{"formula": "MoCo2Ti", "sg": "I4/mmm", "xc": "PBEsol", "average volume per atom [Å³ per atom]": 12.5}
{"formula": "V₃Al", "sg": "Pm3̄n", "case": "+1% biaxial strain in the (001) plane", "xc": "r2SCAN", "remark": "doubtful", "strain energy per atom [meV atom⁻¹]": -1.752}
{"formula": "Au₂InGaS₄", "sg": "P222₁", "xc": "r2SCAN", "calculated E_gap [eV]": 0.00}
{"formula": "WTeO₆", "sg": "R3̄", "xc": "HSEsol", "50th-percentile optical transition energy [eV]": 6.798}
{"formula": "Hg₂Cd₃Te₅", "sg": "R3m", "case": "+1% biaxial strain in the (11-20) plane", "xc": "r2SCAN", "average volume per atom [Å³ per atom]": 35.8}
{"formula": "CaMgPH", "sg": "R3̄m", "xc": "AM05", "directionally averaged hole effective mass (harmonic mean) [m₀]": 0.339}
{"formula": "Zr₂Mo₂CN₃", "sg": "Imm2", "case": "+1% uniaxial strain along [010]", "xc": "SOGGA", "calculated E_gap [eV]": 0.00}
{"formula": "GdSH", "sg": "P4/nmm", "xc": "r2SCAN", "average volume per atom [Å³ per atom]": 15.9}
{"formula": "BaAg₂GeSi", "sg": "I4mm", "xc": "PBEsol", "enthalpy of formation [eV per atom]": -0.34}
{"formula": "Ag₂SnSiTe₄", "sg": "P1", "case": "+3% uniaxial strain along [010]", "xc": "r2SCANh", "calculated smallest direct gap [eV]": 0.886}
{"formula": "C₁₆Cl₈N₂", "sg": "P1̄", "xc": "r2SCAN+D3(BJ)", "enthalpy of formation [eV per atom]": 0.07}
{"formula": "WAs", "sg": "Cmcm", "xc": "HISS", "calculated E_gap [eV]": 0.00}
{"formula": "FeCo₄Ga₅", "sg": "P4/mmm", "xc": "SevenNet-l3i5 (machine-learned potential)", "bulk modulus [GPa]": 171}
{"formula": "La₂AsSe", "sg": "Pmmn", "xc": "PET-OMat-S (machine-learned potential)", "average volume per atom [Å³ per atom]": 29.1}
{"formula": "hexagonal URe₂", "case": "+3% uniaxial strain along [0001]", "xc": "PBEsol+SOC", "calculated E_gap [eV]": 0.00}
{"formula": "BaSrNH", "sg": "Cm", "case": "-2% biaxial strain in the (010) plane", "xc": "r2SCAN", "average volume per atom [Å³ per atom]": 20.6}
{"formula": "Sn₅Si₃Ge₂", "sg": "Cm", "xc": "r2SCAN", "average volume per atom [Å³ per atom]": 27.7}
{"formula": "CuRhF₆", "sg": "R3̄", "xc": "PBEsol", "average volume per atom [Å³ per atom]": 11.8}
{"formula": "Ti₂CoNiSi₂", "sg": "R3m", "xc": "optB88-vdW", "calculated E_gap [eV]": 0.00}
{"formula": "monoclinic barium bismuth oxide", "sg": "C2/m", "case": "-1.5% biaxial strain in the (001) plane", "xc": "PBEsol", "strain energy per atom [meV atom⁻¹]": 4.231, "⟨σ_∥⟩ (tension positive) [GPa]": -2.587}
{"formula": "PbSi5", "sg": "Fmm2", "case": "-3% uniaxial strain along [100]", "xc": "AM05", "N(E) within ~0.4 eV of E_F [states/eV per atom]": 0.165}
{"formula": "VPtS3Se", "sg": "Pm", "xc": "r2SCAN+rVV10", "E_onset (α = 10 μm⁻¹) [eV]": 0.912, "refractive index at 193 nm": 1.549, "extinction coefficient k at 193 nm": 1.510}
{"formula": "HfAu8", "sg": "I4/mmm", "xc": "HSE06", "remark": "doubtful: it includes the strain energy of another functional's geometry", "enthalpy of formation [eV per atom]": -0.16}
{"formula": "Li₃LaAg₄", "sg": "R3̄m", "xc": "PBEsol", "enthalpy of formation [eV per atom]": -0.17}
{"formula": "Sn₂SSe₃", "sg": "P3m1", "xc": "LDA", "N(E) within ~0.2 eV of E_F [states/eV per atom]": 0.414}
{"formula": "K₃MnCl₅", "sg": "I4/mcm", "case": "spins alternating (101) planes", "xc": "HISS", "remark": "doubtful: it includes the strain energy of another functional's geometry", "E − E_FM (FM-initialized reference) [meV per Mn atom]": -0.86}
{"formula": "Mn₃CdGe₂", "sg": "P6/mmm", "xc": "r2SCAN", "remark": "doubtful", "orbital moment of the most magnetic element [Bohr magnetons]": -0.003}
{"formula": "Nb₆MoPd", "sg": "I4/mmm", "case": "-1% biaxial strain in the (110) plane", "xc": "r2SCAN", "lattice strain perpendicular to the (110) planes [%]": 1.113}
{"formula": "Pb2H3Br", "sg": "P-3m1", "xc": "HSE06", "remark": "doubtful: it includes the strain energy of another functional's geometry", "enthalpy of formation [eV per atom]": 0.12}
{"formula": "Ta₃Nb₂CrC₆", "sg": "P3m1", "case": "-4.5% uniaxial strain along [1-100]", "xc": "MS-PBEl", "calculated E_gap [eV]": 0.00}
{"formula": "Ti₂SnMoS₈", "sg": "Pmm2", "xc": "r2SCAN+rVV10", "remark": "doubtful", "extinction coefficient k at 589 nm": 1.374}
{"formula": "SnGeSe₂", "sg": "Fd3̄m", "xc": "r2SCAN", "volumetric mass density [g cm⁻³]": 5.895, "mean nearest-neighbor separation [Å]": 2.877, "lattice parameter a [Å]": 11.63}